orthorhombic IrCuAl2 (Cmme, #67) by r2SCAN → formation energy -0.72 eV/atom
orthorhombic VW3S4Se4 (Imm2, #44) by LDA (remark: doubtful: it includes the strain energy of another functional's geometry) → formation energy -0.84 eV/atom
monoclinic Ag2ZnSiSTe3 (Cm, #8) by PBEsol → formation energy -0.18 eV/atom
triclinic C12H10Cl2HgN2O4 (P-1, #2) by SevenNet-l3i5+D3(BJ) (machine-learned potential) → formation energy -0.39 eV/atom
tetragonal Pb2TiO4 (I4/mmm, #139) by PBEsol → formation energy -1.99 eV/atom
monoclinic PbZnSSe (P2/m, #10) by PBEsol → formation energy -0.32 eV/atom
WMn2 (Fd-3m) by MACE-MPA-0 (machine-learned potential) → formation energy -0.11 eV/atom
cubic BaMn4InO7 (F-43m, #216) by r2SCAN → formation energy -2.06 eV/atom
orthorhombic Lu2Pt3Pd3 (Pmmm, #47) by r2SCAN → formation energy -1.03 eV/atom
orthorhombic CsKCdPb (Ama2, #40) by PET-OMat-S (machine-learned potential) → formation energy -0.18 eV/atom
orthorhombic ordered ZnS0.5Se0.5 (Pmmn, #59) by PBEsol → formation energy -0.47 eV/atom
rhombohedral Nb3Mo3PbGe (R3, #146) by vdW-DF3-opt1 → formation energy -0.04 eV/atom